Simulation summary

Within DFT (PBEsol), InAg2SnBi in C2/m is found to have a lowest optical phonon frequency at Γ (imaginary shown as negative) of 23.74 cm-1. Within SevenNet-l3i5 (machine-learned potential), tetragonal EuNiSnGe2 in I4mm is found to have a bulk modulus B of 75 GPa. rhombohedral cadmium metastannate in R-3 (pressurized to 10 GPa) was studied in DFT (r2SCAN) (remark: doubtful), where its directional harmonic mean hole mass ⟨1/mh*⟩⁻¹ equals 2.528 mₑ. Within PET-MAD-S 1.6 (machine-learned potential), Cu3Sn in P63/mmc (+2.4% biaxial strain in the (11-20) plane) is found to have a strain energy per atom of 7.328 meV/atom and an avg. in-plane stress (+ = tension) of 3.298 GPa. InB2As3 in P63/m was studied in hybrid DFT (HSE06), where its computed band gap Eg equals 0.0 eV. MgNi2Cl6 in C2/m was studied in DFT (r2SCAN) (remark: doubtful: it includes the strain energy of another functional's geometry), where its enthalpy of formation equals -1.4 eV atom⁻¹. TaNb2MoC4 in P1 (P1 order) was studied in DFT-LDA (remark: doubtful: it includes the strain energy of another functional's geometry), where its energy relative to the C2/m ordering equals -3.421 meV/atom. Ga8TeSe4S3 in P3m1 (-2.4% biaxial strain in the (0001) plane, other dimensions held) was studied in r²SCAN+D3(BJ), where its strain energy per atom equals 12.77 meV/atom and its avg. in-plane stress (+ = tension) equals -3.572 GPa.